When Ti in fcc Al at the Σ = 11 symmetric tilt boundary, GB plane (332), rotation axis [1-10] (substituting on the most compressed Al site, one solute atom per 1.12 nm²) is calculated with r2SCAN meta-GGA (remark: this method missed its lab check; may depend on the cell's size), the segregation energy from a substitutional site in bulk Al (negative if bound) is -0.05 eV.
We ran DFT (PBEsol) on the band of the antisymmetric C-H stretch of CH2 bonded to C and Ir (one mode per cell) at the reacting site after the step ZnEt2 → ZnEt* + Et* on Ir(111) with no preadsorbed species (1.0 nm² cell) (remark: the product may have lower forms) and found that its mean length of the stretching bonds is 1.105 Å.